compound & space group & theory & remark & formation energy per atom [eV/atom] \\
\hline
cubic Hg$_3$Te$_2$I$_2$ & I2$_1$3 & PBEsol & - & -0.31 \\
triclinic Hg$_6$S$_2$TeSe$_3$ & P1 & r2SCAN & - & -0.23 \\
orthorhombic Y$_2$MnNi$_3$Ge$_4$ & C222 & PET-OMat-S (machine-learned potential) & - & -0.64 \\
rhombohedral SrIrGe$_2$ & R$\bar{3}$m & LDA & - & -0.57 \\
tetragonal Zr$_4$ZnSn & I422 & LDA & doubtful: it includes the strain energy of another functional's geometry & -0.31 \\
rhombohedral Mg$_3$CdSe$_4$ & R$\bar{3}$m & r2SCAN & - & -1.25 \\
tetragonal Cu$_5$Ni & P4/mmm & AM05 & - & 0.01 \\
hexagonal TiTe (titanium monotelluride) & P$\bar{6}$m2 & RPA@r2SCAN & - & -0.74 \\